Calculated properties

DFT-HSE06 run on Al2O3 on Ga-terminated GaAs(001), added Mg atom (bonded to 3 O at 1.94 to 2.02 Å and 1 As at 2.48 Å; 0.2 Å into the amorphous Al2O3 from the interface) at a Ga dangling bond (backed by two As and one O) with Mg in place of the Ga (charge +2; 0.2 Å into the amorphous Al2O3 from the interface) in a stack (remark: one small model of the interface; includes a wider rearrangement of the stack; atoms move off their sites; the defect has rebonded away from its first site) finished: IAO partial charge on Mg in the ground state = 1.61 e